| compound | space group | method | 450 nm reflectance [%] | 550 nm reflectance [%] | 633 nm reflectance [%] | 650 nm reflectance [%] |
|---|---|---|---|---|---|---|
| LaIrIn4 | Pmma, #51 | r2SCAN | 52 | 61 | 59 | 59 |
| Sc4Rh7Ge6 | Im-3m, #229 | r2SCAN | 52 | 54 | 56 | 57 |
| WMnPd6 | P4/mmm, #123 | r2SCAN | 63 | 64 | 64 | 64 |
| Mg6Pd2Ga | Immm, #71 | r2SCAN | 72 | 77 | 80 | 79 |
| Sc8Ni2Ru | C2/m, #12 | r2SCAN | 48 | 47 | 50 | 50 |
| Y4Ag3In2 | C2/m, #12 | r2SCAN | 49 | 52 | 54 | 54 |
| PdPt2 | I4/mmm | r2SCAN | 70 | 76 | 79 | 79 |
| Y2Ir2Ga3 | C2/m, #12 | r2SCAN | 42 | 46 | 50 | 51 |
| AlSbSe4 | C2/m | r²SCAN+rVV10 | 30 | 28 | 27 | 26 |
| Mg3TiRh4 | R-3m, #166 | r2SCAN | 54 | 53 | 54 | 54 |
| Ca2PdPt3Sn4 | P-4m2, #115 | r2SCAN | 48 | 64 | 68 | 68 |
| Sr3Ag2Sn | Cmmm, #65 | r2SCAN | 43 | 50 | 53 | 55 |